{"formula": "C21H15FO", "sg": "C2", "xc": "hybrid DFT (HSE06)", "calculated lowest direct bandgap [eV]": 3.15, "calculated band gap with SOC [eV]": 3.13}